First-principles data

Zr4ZnSnC2 (P-6m2)
functional: PET-OMat-S (machine-learned potential)
K0: 110 GPa

Ba2TiTaO6 (Fm-3m)
functional: PBEsol
K0: 181 GPa